First-principles data

Within r²SCAN-L, hydrogen at the oxygen position (site 2 of 3) in n = 2 Ruddlesden–Popper Ti2Sr3O7 (1 in 14) (remark: doubtful: it includes the strain energy of another functional's geometry) is found to have a ΔE_sub of 4.63 eV.
Within DFT-HSE06, a neutral Li interstitial in LaYBi2 (R-3m) (28-atom cell, from the pure elements) (remark: doubtful: it includes the strain energy of another functional's geometry) is found to have an energy of formation of -0.04 eV.
InRbSeS (P2/m, no. 10) was studied in SevenNet-l3i5 (machine-learned potential), where its transverse wave speed c_T in a polycrystalline solid equals 1.849 km/s and its elastic Debye temperature θ_D equals 202.8 K.
Within rev-vdW-DF2, a sheet of Tl2O (R-3m) (4 layers) is found to have an E_vac − E_VBM of 4.85 eV.